| Formula | Space group | System | Theory | Remark | Principal value of A(⁴⁷Ti) with the smallest magnitude [MHz] | Principal value of A(⁴⁷Ti) with the second-largest magnitude [MHz] | Largest-magnitude principal value of the ⁴⁷Ti hyperfine tensor [MHz] | a_iso^core(⁴⁷Ti) [MHz] |
|---|---|---|---|---|---|---|---|---|
| rutile titanium(IV) oxide | P42/mnm | substitutional cobalt impurity at the titanium site (Co_Ti), charge 0, spin 1/2, about C1 symmetry, nucleus: Ti with 6 O at 1.88 to 2.01 Å, 3.5 Å from the atom with the most spin | DFT-HSE06 | hardly checked against measurements for such a metal; a lower, rearranged state exists | 0.80 | 0.83 | 1.05 | -0.05 |